Simulation summary

compound; case; functional; separation of the hydrogen and oxygen atoms between which the reaction forms a bond [angstrom]; Mayer bond order (MBO) of the H–O bond created during the reaction
pre-reaction complex of the gas-phase protolysis Hf(CH3O)2(NH2)2 + NH3 → Hf(CH3O)(NH2)3 + CH3OH; calculated as a singlet; ωB97X-D3(BJ); 2.79; 0.00
the reactant complex of the gas-phase protolysis Co(acac)2 + (CH3)3CNH2 → Co((CH3)3CNH)(acac) + Hacac; "quartet; Hacac: acetylacetone (enol), acac: acetylacetonate"; ωB97X-D3(BJ); 2.41; 0.00